First-principles data

Formula	Space group	System	Method	Remark	Result
reaction Ti(N(CH3)2)2Cl* → Ti(N(CH3)2)2* + Cl* on Si/Ti-terminated Ti5Si3(0001)	-	-	optB88-vdW//rev-vdW-DF2	the same calculation in rev-vdW-DF2 missed its lab check; the program warned about an electronic state	barrier height from the adsorbed reactant to the transition state 0.54 eV
In-Zn-O in the amorphous phase (In:Zn at. ratio 2:1)	-	O atom (of a hydroxyl; neighbours In at 2.22 Å (which has 6 O), In at 2.25 Å (6 O), In at 2.37 Å (6 O); H at 0.983 Å; 0.98 Å from the defect) at interstitial H (charge +1; as a hydroxyl; nearest metals In at 2.7 Å, In at 2.8 Å, Zn at 2.8 Å, In at 2.9 Å and In at 3.1 Å)	LAK ΔSCF on r²SCAN geometries	a learned potential made the glass; without the cell's charged background, about 0.2 eV higher per unit of positive charge	O 1s core-level binding energy shift relative to the O average in the defect-free film 1.58 eV
S-for-anion substituted Pca21 Hf0.5Zr0.5O2, 1.56% of the anion sites	-	zero pressure, single Hf16Zr16O63S SQS realization, uniform (no nucleation or domain walls) switching through the tetragonal phase	LDA	not checked against measurements	polarization switching barrier 69.6 meV per formula unit; energy of the polarization-reversed state with respect to the starting state, for a fixed dopant arrangement 1.6 meV per formula unit; spontaneous polarization Ps (half the switched charge along c) 58.8 μC cm⁻²
zincblende CdTe	-	Sb_{Te}, Δμi = 0 for all elements, relative to the elemental phases	HSE06	not checked against measurements	defect formation energy at mid-gap 1.62 eV; stable charge state q at midgap EF -1 e; defect formation energy of the 0 charge state for EF at the valence band edge 1.99 eV; defect formation energy of the -1 charge state for EF at the valence band edge 2.41 eV
a shorted capacitor of polar (Pca21) Hf0.5Zr0.5O2 (001) between HfN(001) electrodes	-	8 cation planes thick, ordered alloy, rock-salt HfN strained to fit the film, abrupt single-domain model, polarization counted from cubic fluorite, at the interface that the polarization points away from	r²SCAN+rVV10	not checked against measurements; the film became distorted at an interface; the film reconstructed here	areal density of Hf(film)–Hf(electrode) contacts 15.1 per nm²; nearest film hafnium to electrode hafnium distance 3.38 angstrom; ⟨d⟩ of Hf(film)–Hf(electrode) contacts 3.64 angstrom
H2O2/NH3(aq) oxidation of the Si-H bond of Si(OH)-H at the edge of an H-passivated 10-Si-atom cage cut from bulk silicon, mimicking (100) silicon	-	3 additional explicit water molecules, 1 M preassociated etchant, stepwise oxidation	PBE0-D3(BJ)/SMD//B3LYP-D4	this method missed its lab check	ΔG‡ at 25 °C (maximum rise in G from the reactants or any prior minimum) 66.1 kJ/mol; log10(k_Eyring/s⁻¹) per bond at 25 °C with 1 mol/L pre-associated etchant 1.2
H-covered Ge(100)-(2×1) at 1 ML (one H per dimer atom)	-	reaction Ge-H* + SiCl4 → Ge-Cl* + SiHCl3 (ligand's swap with surface hydrogen), 1.28 nm² simulation cell	r²SCAN+rVV10	not checked against measurements	adsorption energy of the reactant before it reacts (negative values mean binding) -0.34 eV; energy of the separated products relative to the separated reactants 0.08 eV; pre-desorption reaction energy, from separated reactants to adsorbed products -0.22 eV; desorption energy E_des (gaseous product) 0.30 eV
N on O's site near the interface of amorphous HfO2 on amorphous SiO2	-	1.3 Å into the amorphous HfO2 from interface 1, at a site bonded to 3 Hf	TASK	one site in one model; a metastable level in HSE06; includes a wider rearrangement of the stack; an unsure charge correction; the same calculation in HSE06 missed its lab check	trap energy ET − EV for the +3/+2 transition, with respect to the a-HfO2 valence band 0.89 eV
clean Ni(111)	-	reaction N2H4 → NHNH2* + H* (dissociative adsorption), 0.83 nm² simulation cell	rev-vdW-DF2//r²SCAN+rVV10	r2SCAN+rVV10 missed its lab check on barriers	activation barrier relative to the adsorbed state 0.95 eV; saddle-point energy relative to the separated reactants -0.30 eV; activation energy for the back reaction 1.37 eV
an O vacancy near the interface of SiO2 on the polar faces of 4H-SiC (model 3)	-	1.1 Å into the amorphous SiO2 from interface 1, the Si face, (0001), of 4H-SiC against SiO2, at a site bonded to 2 Si	TASK	one site in one model; one charge is only metastable; the same calculation in HSE06 missed its lab check	0/-1 CTL referenced to the 4H-SiC VBM 3.47 eV
M-phase (P21/c) Hf0.5Zr0.5O2 (001) film with 6 layers of metal ions and vacuum on both sides	-	2×1 lateral cell, Hf and Zr alternating plane by plane, bare surfaces, 2 Y on Hf sites and 1 O vacancy per 53 Å² cell, dopants in the middle layers	PBEsol on r²SCAN+rVV10 geometries	not checked against measurements	dissolution energy of bixbyite Y2O3 with displaced host cations forming monoclinic HfO2 0.531 eV per Y
hexagonal NbSi2	#180	diffusion of interstitial hydrogen, ∥ (001) plane, direction of lowest diffusivity, no quantum tunneling	r²SCAN+rVV10 + harmonic transition-state theory on rescaled r²SCAN geometries and vibrations	not checked against measurements	log₁₀ D (D in m²/s) at 100 °C -13.1; log₁₀ D (D in m²/s) at 400 °C -10.1; log₁₀ D (D in m²/s) at 800 °C -8.7; diffusion activation energy Q (from the slope of the Arrhenius plot at 400 °C) 0.49 eV; common logarithm of the diffusion frequency factor D₀ in m²/s at 400 °C -6.4